Simulation summary

According to r2SCAN molecular dynamics, the recoil ejection of H from the surface of aminated monoclinic HfO2(001), with 3.8 bridging NH2 and 3.8 bridging OH per nm² (kick along the outward normal to the H atom, which has 1 H-O bond to the surface and lies 1.39 Å below the highest atom, 1.06 nm² cell at 0 K, one trajectory after a recoil of 6.002 eV) has a hydrogen height increase Δh at 40.21 fs of 3.51 Å. According to r2SCAN molecular dynamics, the recoil ejection of H from the surface of hydroxylated m-ZrO<sub>2</sub> (001) bearing 7.5 bridge-bonded OH groups per nm² (1.07 nm² slab at 0 K, outermost H with 1 bond to substrate O, launched at 6.695 eV along the outward normal, single run) has a hydrogen height increase Δh at 1.56 fs of 0.53 Å, a hydrogen height increase Δh at 3.48 fs of 1.04 Å, a hydrogen height increase Δh at 6.55 fs of 1.54 Å, a hydrogen height increase Δh at 11.37 fs of 2.05 Å and a hydrogen height increase Δh at 16.3 fs of 2.52 Å.